First-principles data

ScAlN2 in R3m, neutral Al vacancy, 28-atom cell; PBE; net spin magnetization integrated over the cell 3 μB; largest local magnetic moment (spin contribution) 0.480 μB
CdZn2O3 in P63mc, no. 186, substitutional N impurity at the O site (N_O) (next to 3 Cd and 1 Zn), 1 in 18; PBEsol (remark: doubtful: the moment doesn't fit the electron count, so bands are partly filled on this k-mesh); net spin magnetization integrated over the cell 1.102 μB; largest local magnetic moment (spin contribution) 0.470 μB
Mg4CdS5 in Cm, no. 8, neutral Li at an interstitial site (Li_i), 30-atom cell; PBE (remark: doubtful: the moment doesn't fit the electron count, so bands are partly filled on this k-mesh); net spin magnetization integrated over the cell 0.556 μB; largest local magnetic moment (spin contribution) 0.030 μB
BaB6 in Pm-3m, Cs substituting for Ba, 1 in 4; PBEsol (remark: doubtful); net spin magnetization integrated over the cell 0.492 μB; largest local magnetic moment (spin contribution) 0.005 μB
Li2TiO3 in Immm, no. 71, neutral vacant Ti site (Va_Ti), 30-atom cell; PBE; net spin magnetization integrated over the cell 4 μB; largest local magnetic moment (spin contribution) 0.309 μB
WMoSe3Te in P3m1, neutral W vacancy, 24-atom cell; HSE03; net spin magnetization integrated over the cell 0.000 μB; largest local magnetic moment (spin contribution) 0.000 μB
InGaO3 in R-3, no. 148, neutral vacant Ga site (Va_Ga), 40-atom cell; PBE; net spin magnetization integrated over the cell 3 μB; largest local magnetic moment (spin contribution) 0.431 μB
GeSi2O6 in C2, no. 5, substitutional Al impurity at the Si site (Al_Si), 25% Al; PBE; net spin magnetization integrated over the cell 1 μB; largest local magnetic moment (spin contribution) 0.196 μB
geikielite (MgTiO3) in R-3, V substituting for Ti, 1 in 8; PBE; net spin magnetization integrated over the cell 1 μB; largest local magnetic moment (spin contribution) 0.707 μB
α-AgGaO2 in R-3m, neutral O interstitial, 28-atom cell; vdW-DF2; net spin magnetization integrated over the cell 2 μB; largest local magnetic moment (spin contribution) 0.674 μB
Ge3Si3N8 in C2, no. 5, neutral vacant N site (Va_N) (site 3 of 4), 28-atom cell; TPSS (remark: doubtful); net spin magnetization integrated over the cell 1 μB
ScInN2 in R-3m, no. 166, substitutional Ti impurity at the In site (Ti_In), under +1.6% of biaxial strain in the (0001) plane ({111} on the underlying cubic axes), 1 in 7; PBE0 (remark: doubtful); net spin magnetization integrated over the cell 0.500 μB; largest local magnetic moment (spin contribution) 0.277 μB